formula	method	Ru–N internuclear separation for the new bond in the first-listed product [Å]	Mayer bond order of the new Ru-N bond in the first product	partial atomic charge (Hirshfeld) on Ru in product 1 [e]	length of the new hydrogen–chlorine bond in the second reaction product [Å]	BO_Mayer(H–Cl) of the new bond in product 2
protonolysis reaction RuCl₄(g) + N₂H₄(g) → Ru(NH₂NH)Cl₃(g) + HCl(g)	ωB97X-D3(BJ)	1.93	1.57	0.50	1.28	0.99